Computed values

1. rhombohedral lanthanum aluminate in No. 167, vacancy-N pair (VAl–NO), charge state +2, C1 symmetry: PBEsol at r2SCAN's lattice mean N–O distance (defect N to 2 O neighbours) 1.273 Å
2. orthorhombic hafnium oxide in No. 29, Zr-N pair (ZrHf–NO), C1-symmetric defect at the 3-fold O site, q = +3: RPBE at r2SCAN's lattice mean N–O distance (defect N to 2 O neighbours) 1.461 Å